## HfZrO4 (Pc, No. 7), Hf-site Zn, polar orthorhombic phase, Hf and Zr in alternate (001) planes, charge -1, spin 1/2, about C1 symmetry, nucleus: O with 2 Zr at 2.05 to 2.14 Å and 1 Hf at 2.15 Å, 2.77 Å from the atom with the most spin
HSE06 results
remark: this charge is never the stable one
p-orbital spin population in the atom's PAW sphere: 0.021 electrons

## alpha-Al2O3 (R-3c, No. 167), complex of O-site Cl and Al-site Si, charge -1, spin 1/2, about C1 symmetry, nucleus: O with 3 Al at 1.82 to 1.88 Å and 1 Si at 2.03 Å, 2.03 Å from the atom with the most spin
HSE06 results
p-orbital spin population in the atom's PAW sphere: 0.034 electrons

## monoclinic HfO2 (P21/c), Lu on Hf's site next to Ti on Hf's site, charge +1, spin 1, about C1 symmetry, nucleus: O with 1 Ti at 1.82 Å, 1 Hf at 2.20 Å and 1 Lu at 2.26 Å, 2.59 Å from the atom with the most spin
HSE06 results
p-orbital spin population in the atom's PAW sphere: 0.077 electrons

## zircon-type HfSiO4, complex of O-site F and Si-site P, charge +1, spin 1/2, about Cs symmetry, nucleus: O with 1 P at 1.54 Å and 2 Hf at 2.20 to 2.41 Å, 1.54 Å from the atom with the most spin, mean of 2 alike
HSE06 results
remark: this charge is never the stable one
p-orbital spin population in the atom's PAW sphere: 0.072 electrons

## AlN, complex of Al-site Ca and the N vacancy, charge +1, spin 1/2, about Cs symmetry, nucleus: N with 4 Al at 1.85 to 1.93 Å, 1.85 Å from the atom with the most spin, mean of 2 alike
HSE06 results
p-orbital spin population in the atom's PAW sphere: 0.013 electrons